Computed values

When YPS [Pnma] is calculated with DD-RSH-CAM with spin-orbit coupling, the calculated band gap is 0.87 eV. We ran r²SCAN+D4 on rhombohedral Bi2Se2S [R-3m] and found that its volume is 28.3 Å³/atom. When monoclinic Sr3OTe2 [C2/c] is calculated with r²SCAN, the shear modulus is 21 GPa and the Young's modulus is 52 GPa. We ran r²SCAN+rVV10 on the (0001) surface of Bi4SnS7 [P-3m1] and found that its surface energy is 0.14 J/m2. We ran r²SCAN+U on the (100) surface of Y3Fe5O12 [Ia-3d] (remark: may be polar) and found that its surface energy is 1.77 J/m2. We ran r²SCAN on Ti4MoC5 [R-3m] and found that its density is 5.68 g/cm³, its energy above competing phases is 48 meV/atom, its cohesive energy is 7.04 eV/atom and its states at Fermi level is 0.21 per eV per atom. We ran r²SCAN on bromine dissolved at low concentration in monoclinic W2N3 [Cm] and found that its heat of solution of Br on N's site is 3.28 eV, its heat of solution of Br on N's site at saturation is 4.13 eV and its change of volume by one atom of Br on N's site is 8.8 Å³. We ran r²SCANh on rhombohedral Hg8Zn7CrO16 [R-3m] (remark: the magnetic order is undecided) and found that its net moment is 0.00 μB/atom. When orthorhombic HfSi (111) [Cmcm] is calculated with r²SCAN, the surface energy is 1.60 J/m2. We ran r²SCAN on hexagonal KU3O9 [P6/mmm] (remark: the magnetic order is undecided) and found that its net moment is 0.08 μB/atom. We ran r²SCAN+rVV10 on hexagonal YInO3 [P6_3cm] and found that its density-of-states mass of the electrons is 0.40 mₑ, its density-of-states mass of the holes is 7.53 mₑ, its electrons' least distance to the next band, among the states near their edge is 0.88 eV, its electron mass in the lightest direction is 0.40 mₑ, its electron mass in the heaviest direction is 0.43 mₑ and its distance from the electrons' edge to the other spin's is 0.00 eV. When tetragonal HfNiSi2 (111) [P4/nmm] (NSP calculation) is calculated with r²SCAN, the work function is 4.44 eV. We ran optB86b-vdW on InAsS3 [Cmc21] and found that its net moment is 0.00 μB/atom. We ran r²SCAN on rhombohedral CuSnPTe (0001) [R3m] (slab: large) and found that its adsorption energy of H by r2SCAN is 0.13 eV. We ran r²SCAN on hexagonal MoRu7 (0001) [P-6m2] and found that its adsorption energy of H2O by r2SCAN is -0.72 eV, its adsorption energy of NH3 by r2SCAN is -1.12 eV and its adsorption energy of H2O less that of NH3 by r2SCAN is 0.395 eV. When monoclinic RbBS3 [P2_1/c] is calculated with r²SCAN+rVV10, the net moment is 0.00 μB/atom.